Computed values

Task: estimate the r²SCAN result for a sheet of Ta7Se12 (C2/m) (2 layers).
Answer: density of states within about 0.2 eV of the Fermi level 0.445 states/eV per atom

Task: estimate the r²SCAN result for the (110) surface of MnPt2Al (P4/mmm) (8.0 Å film) (remark: not the ground state; doubtful).
Answer: density of states within about 0.2 eV of the Fermi level 0.453 states/eV per atom

Q: What does LDA give for the (101) gamma-ZrH surface (P4<sub>2</sub>/mmc) (5.4 Å film)?
A: The density of states within about 0.2 eV of the Fermi level is 0.998 states/eV per atom.

Task: estimate the LDA result for YNiSn (P-62m).
Answer: density of states within about 0.2 eV of the Fermi level 0.400 states/eV per atom